## AuAl₂ (purple plague) (Fm-3m, no. 225), point defect Bᵢ, alternative low-energy configuration, B coordinated to 1 Au and 4 Al, 1.40 Å from the closest Au site of the defect-free lattice
DFT-r2SCAN results
shortest B-Au interatomic distance: 2.05 angstrom
shortest B-Al interatomic distance: 2.17 angstrom